First-principles data

Task: estimate the r2SCAN+U result for Sr5Mn3O12F in P63/m.
Answer: principal EFG component V_zz at the Mn site -1.07 ×10²¹ V/m², η_Q(Mn) 0.24, magnitude of e²qQ/h at the Mn site 8.56 MHz, highest zero-field quadrupole resonance frequency of the Mn nuclei 2.54 MHz, principal EFG component V_zz at the F site -0.96 ×10²¹ V/m² and η_Q(F) 0.00

Q: What does r2SCAN meta-GGA give for YSiF7 in P2_1/c, monoclinic?
A: The principal EFG component V_zz at the Y site is -6.32 ×10²¹ V/m², the η_Q(Y) is 0.43, the principal EFG component V_zz at the Si site is -0.31 ×10²¹ V/m² and the η_Q(Si) is 0.22.

Task: estimate the r2SCAN meta-GGA result for Ta2Nb5Ni6 intermetallic in R-3m, rhombohedral.
Answer: principal EFG component V_zz at the Ta site -16.7 ×10²¹ V/m², η_Q(Ta) 0.00, magnitude of e²qQ/h at the Ta site 1282 MHz, highest zero-field quadrupole resonance frequency of the Ta nuclei 275 MHz, principal EFG component V_zz at the Ni site 0.93 ×10²¹ V/m² and η_Q(Ni) 0.49

Task: estimate the r2SCAN meta-GGA result for AgAl6 in R-3m.
Answer: principal EFG component V_zz at the Ag site 0.68 ×10²¹ V/m² and η_Q(Ag) 0.00

Task: estimate the r2SCAN+rVV10 result for francium silver bismuth iodide (Fr2AgBiI6) in Fm-3m, cubic.
Answer: principal EFG component V_zz at the Fr site 0.00 ×10²¹ V/m², principal EFG component V_zz at the Ag site 0.00 ×10²¹ V/m², principal EFG component V_zz at the Bi site 0.00 ×10²¹ V/m², principal EFG component V_zz at the I site 46.2 ×10²¹ V/m², η_Q(I) 0.00 and magnitude of e²qQ/h at the I site 769 MHz

Q: What does r2SCAN meta-GGA give for GaTi4Se8 in F-43m?
A: The principal EFG component V_zz at the Ga site is -0.04 ×10²¹ V/m², the principal EFG component V_zz at the Ti site is 1.79 ×10²¹ V/m², the η_Q(Ti) is 0.04, the magnitude of e²qQ/h at the Ti site is 10.7 MHz and the highest zero-field quadrupole resonance frequency of the Ti nuclei is 2.29 MHz.

Task: estimate the r2SCAN+U result for FeMoO4Cl in P4/nmm, tetragonal.
Answer: principal EFG component V_zz at the Fe site 5.45 ×10²¹ V/m², η_Q(Fe) 0.00, principal EFG component V_zz at the Mo site 2.23 ×10²¹ V/m², η_Q(Mo) 0.01, magnitude of e²qQ/h at the Mo site 1.19 MHz and highest zero-field quadrupole resonance frequency of the Mo nuclei 0.357 MHz

Q: What does r2SCAN meta-GGA give for Ta2NiGa3 intermetallic in P6_3/mmc, hexagonal?
A: The principal EFG component V_zz at the Ta site is -5.81 ×10²¹ V/m², the η_Q(Ta) is 0.00, the magnitude of e²qQ/h at the Ta site is 446 MHz, the highest zero-field quadrupole resonance frequency of the Ta nuclei is 95.5 MHz, the principal EFG component V_zz at the Ni site is 1.56 ×10²¹ V/m² and the η_Q(Ni) is 0.00.